DFT results

According to DFT (r2SCAN), Mn on the C site in 4H-SiC (manganese shifted off the quasicubic carbon position in the 4H phase, akin to an interstitial with an adjacent vacancy, net charge +1, 2 unpaired electrons) has a d(Mn–Si) for the 4th closest Si atom among the neighbours of Mn and of its initial site of 2.69 Å and a radial force constant for the 4th shortest Mn–Si contact (counting Si atoms neighbouring Mn or its unrelaxed site) of -0.3 eV/Å².